First-principles data

- vanadium cobalt boride (VCoB3) (Cmcm): r2SCAN theoretical density 6.14 g/cm³, formation energy with respect to competing phases -4 meV atom⁻¹, atomization energy per atom 6.19 eV atom⁻¹, electronic DOS g(EF) 0.34 per eV per atom
- K-Pd-Al-Bi compound KPd2AlBi (I4/mmm): r2SCAN+rVV10 theoretical density 7.20 g/cm³, atomization energy per atom 3.81 eV atom⁻¹, electronic DOS g(EF) 0.404 per eV per atom
- Cu2GeI4 (P2/m): DD-r2SCANH with spin-orbit coupling DD-r²SCANH Eg(min. direct) − Eg(fundamental) 0.15 eV
- InSnF3 (R-3), (0001) surface, against: Si: r2SCAN+rVV10 semi-local DFT ionization potential (IP) 5.12 eV, χ (semilocal DFT) 2.87 eV
- GaInAs2 structure under an imposed strain of +2%: golden rule on k·p from HSE with spin-orbit coupling, exact exchange interpolated by composition radiative recombination coefficient B 0.462 10⁻¹⁰ cm³/s
- Sn in Ag at 400 °C and −1.5 GPa: PBEsol energies in the five-frequency model (remark: positive pressure is hydrostatic tension) overall activation energy for diffusion of solute atoms 1.74 eV
- hurlbutite (CaBe2(PO4)2): r2SCAN theoretical density 2.90 g/cm³, formation energy with respect to competing phases -57 meV atom⁻¹, atomization energy per atom 5.92 eV atom⁻¹; vs observed: density = 2.88 g/cm³ (hurlbutite, X-ray cell)
- titanium platinum silicide (TiPtSi) (Pnma): r2SCAN net magnetization 0.00 μB per atom
- solid solution of 48 mol% ZnTe in MgTe, Na-doped at a level of 10^16 cm⁻³, after growth at 650 °C with anion share 1: VASP (PBEsol) log10 hole carrier concentration (cm-3) 17.05, decimal logarithm of the compensation charge density in cm⁻³ 12.83, μ − μ_sat -0.665 eV
- cesium cadmium oxide (Cs2Cd2O3) (C2/m): HSE06 calculated band gap 2.35 eV
- +2% strained Pd/Rh(111): our DFT code (PBE) d-band center -2.15 eV, minimum exchange energy with the second layer 0.43 eV, vertical distance of OH above the scaling line 0.00 eV, overpotential for ORR 0.909 V
- HgIBr (Pmmn): rev-vdW-DF2 net magnetization 0.00 μB per atom